Calculations on a native O interstitial in A-La2O3 (charge -1, spin 1/2, about C2h symmetry, nucleus: La with 7 O at 2.27 to 2.80 Å, 4.89 Å from the atom with the most spin, mean of 4 alike) with HSE06 (remark: this charge is never the stable one; the isotropic part lacks core polarization) yield a ¹³⁹La A-tensor principal component (smallest in magnitude) of 1.80 MHz, a lanthanum-139 principal hyperfine constant A2 (second largest in magnitude) of 1.83 MHz and a lanthanum-139 principal hyperfine constant Azz (largest in magnitude) of 3.58 MHz.